| Crystal | Case | Functional | Remark | Result |
|---|---|---|---|---|
| Ir/B/Ir sandwich with fcc (111) leads and an B coverage of 3.5 atoms/nm² | layers listed bottom to top, parallel close-packed rows, the two electrodes aligned | PBEsol + SOC + Landauer transport | the same calculation in r2SCAN missed its lab check on sharp joins of pure metals; an idealized interface | AR 0.161 fΩ m²; mean electron reflection probability 22.6 %; G/A (Landauer) 1.402 ×10¹⁵ S/m² |
| gas-phase dissociative ionization e⁻ + BCl2(SMe) → BCl(SMe)⁺ + Cl + 2 e⁻ | - | ωB97M-V//ωB97X-D3(BJ) | not checked against measurements | 0 K thermochemical threshold energy 11.89 eV |
| AbbA BcA stacking configuration of the parallel ZrSe2-on-GaSe bilayer | sites labeled bottom to top, uppercase for anions and lowercase for cations, strained to the same lattice parameter | r2SCAN+rVV10 | not checked against measurements | interlayer distance between facing atomic planes 3.185 Å; electrostatic potential of the top vacuum region relative to the bottom one -84.6 mV; interlayer shear mode (SM) frequency for rigid layers 14.6 cm⁻¹; rigid-layer breathing mode frequency 28.7 cm⁻¹; interlayer charge transfer (electrons moved from the lower to the upper layer) 2.15 ×10¹² cm⁻² |
| model SiOCH: methylated a-SiO2, 2.8 Si-CH3 nm⁻², 1.4 OH nm⁻² | inhibitor layer of butylphosphonic acid (bound by BuPO3H2 + OH* → PC4H10O3* + H2O), 1.45 nm² surface unit cell | r2SCAN+rVV10 | this method missed its lab check on layers' densities and losses; another form might fill its gaps; one patch of a glass that a learned potential made; the slab may have a lower form | incremental reaction energy per molecule from 0 to 0.7 molecules per nm² -0.58 eV; incremental reaction energy per molecule from 0.7 to 1.4 molecules per nm² 0.41 eV |
| wurtzite GaN co-doped with Zn (16.7% of cation sites) and Ti (16.7% of cation sites) | (0001) monodomain film, in-plane biaxial strain -2%, a single quasi-random Ga32Zn8Ti8N48 configuration | PBEsol | the same calculation in r2SCAN+rVV10 missed its lab check | d33,f along the film normal 1.65 pm/V |
| amorphous phase of InGaZnO4 (3 K/ps quench) | O atom (bonded to 2 Ga and 1 Zn at 1.81 to 1.94 Å), pristine, quenched model 2 | r2SCAN | such values missed their lab check; a learned potential made the glass | electric quadrupole coupling constant C_Q of the O-17 nucleus 5.68 MHz; ηQ 0.86 |
| the reaction H2O* + O* → 2 OH* on Mo(321) | - | harmonic transition-state theory on RPBE//rev-vdW-DF2 | no saddle, as the path falls straight to the products | log10 of the forward rate coefficient in s⁻¹ per surface site at 200 °C, for unit coverages of the reactants 9.8; log10 of the forward rate coefficient in s⁻¹ per surface site at 300 °C, for unit coverages of the reactants 10.1; log10 of the forward rate coefficient in s⁻¹ per surface site at 400 °C, for unit coverages of the reactants 10.3; log10 of the reverse rate constant in s⁻¹ at 300 °C, per site at unit coverages 1.7 |
| O_i in a-In-Ga-Zn-O (In:Ga:Zn = 2:3:1) | site that at defect charge 0 hosts a peroxo group, with two O–Ga bonds of 1.93 and 1.96 Å from one O and two of 2.00 and 2.07 Å from the other | HSE06 | a learned potential made the glass; not checked against measurements, and a related check on crystals missed; a single hole may be bound too weakly; one site in one model; includes a lasting rearrangement of the glass | effective correlation energy U -1.11 eV |